Computed values

Calculations on orthorhombic Na$_{2}$SnAs$_{2}$ [Cmc2$_{1}$, no. 36] with r2SCAN+rVV10 yield a ρ of 4.21 g/cm3 and a cohesion energy of 2.79 eV/atom.